charge-compensated Be-doped tetragonal Hf₀.₅Zr₀.₅O₂ (P42/nmc) with Be on 3.12% of cation sites and vacancies on 1.56% of O sites, clamped to the polar phase's (111) plane at 0% biaxial strain, in its own lowest orientation, one quasi-random Zr16Hf15BeO63 cell
functional: HSE06 on r²SCAN+rVV10 geometries
remark: not checked against measurements
highest filled level relative to the polar Pca21 film's (aligned at the anions): -0.05 eV
lowest empty level relative to the polar Pca21 film's (aligned at the anions): 0.21 eV

Hf₀.₅Zr₀.₅O₂ with the monoclinic P21/c structure, Sc acceptors on 12.5% of the cation sublattice, O-site vacancies (3.12%) providing charge compensation, clamped to the polar phase's (001) plane at 0% biaxial strain, in its own lowest orientation, one quasi-random Hf14Zr14Sc4O62 cell
functional: HSE06 on r²SCAN+rVV10 geometries
remark: not checked against measurements
highest filled level relative to the polar Pca21 film's (aligned at the anions): -0.06 eV
lowest empty level relative to the polar Pca21 film's (aligned at the anions): -0.22 eV

charge-compensated Ba-doped tetragonal ZrO₂ (P42/nmc) with Ba on 6.25% of cation sites and vacancies on 3.12% of O sites, clamped to the polar phase's (001) plane at -2% biaxial strain, in its own lowest orientation, one quasi-random Zr30Ba2O62 cell
functional: HSE06 on r²SCAN+rVV10 geometries
remark: not checked against measurements; the tetragonal cell is distorted, and is tetragonal only on average
highest filled level relative to the polar Pca21 film's (aligned at the anions): 0.02 eV
lowest empty level relative to the polar Pca21 film's (aligned at the anions): 0.11 eV

antipolar o-Hf₀.₅Zr₀.₅O₂ (Pbca) with 3.12% Ba cation substitution compensated by 1.56% vacancies on the O sublattice, clamped to the polar phase's (111) plane at -2% biaxial strain, in its own lowest orientation, one quasi-random Zr16Hf15BaO63 cell
functional: HSE06 on r²SCAN+rVV10 geometries
remark: not checked against measurements
highest filled level relative to the polar Pca21 film's (aligned at the anions): -0.07 eV
lowest empty level relative to the polar Pca21 film's (aligned at the anions): 0.05 eV

HfO₂ (Pbcn, SG 60) with lutetium at 6.25% of cation sites, charge neutrality being kept by oxygen vacancies at 1.56% of oxygen sites, clamped to the polar phase's (001) plane at -2% biaxial strain, in its own lowest orientation, one quasi-random Hf30Lu2O63 cell
functional: HSE06 on r²SCAN+rVV10 geometries
remark: not checked against measurements
highest filled level relative to the polar Pca21 film's (aligned at the anions): -0.35 eV
lowest empty level relative to the polar Pca21 film's (aligned at the anions): -0.07 eV

HfO₂ with the monoclinic P21/c structure, La acceptors on 12.5% of the cation sublattice, O-site vacancies (3.12%) providing charge compensation, clamped to the polar phase's (001) plane at +2% biaxial strain, in its own lowest orientation, one quasi-random Hf28La4O62 cell
functional: HSE06 on r²SCAN+rVV10 geometries
remark: not checked against measurements; the polar phase is strongly distorted
highest filled level relative to the polar Pca21 film's (aligned at the anions): 0.02 eV
lowest empty level relative to the polar Pca21 film's (aligned at the anions): -0.09 eV

antipolar o-ZrO₂ (Pbca) with 6.25% Ga cation substitution compensated by 1.56% vacancies on the O sublattice, clamped to the polar phase's (001) plane at 0% biaxial strain, in its own lowest orientation, one quasi-random Zr30Ga2O63 cell
functional: HSE06 on r²SCAN+rVV10 geometries
remark: not checked against measurements
highest filled level relative to the polar Pca21 film's (aligned at the anions): -0.02 eV
lowest empty level relative to the polar Pca21 film's (aligned at the anions): 0.02 eV

charge-compensated Nd-doped tetragonal HfO₂ (P42/nmc) with Nd on 6.25% of cation sites and vacancies on 1.56% of O sites, clamped to the polar phase's (111) plane at +2% biaxial strain, in its own lowest orientation, one quasi-random Hf30Nd2O63 cell
functional: HSE06 on r²SCAN+rVV10 geometries
remark: not checked against measurements; the tetragonal cell is distorted, and is tetragonal only on average; 4f levels left out
highest filled level relative to the polar Pca21 film's (aligned at the anions): -0.04 eV
lowest empty level relative to the polar Pca21 film's (aligned at the anions): 1.02 eV

Pca2₁ ZrO₂ with 12.5% Ti on the cation sites, clamped to the polar phase's (111) plane at -2% biaxial strain, in its own lowest orientation, one quasi-random Zr28Ti4O64 cell
functional: HSE06 on r²SCAN+rVV10 geometries
remark: not checked against measurements
highest filled level relative to the polar Pca21 film's (aligned at the anions): 0.00 eV
lowest empty level relative to the polar Pca21 film's (aligned at the anions): 0.00 eV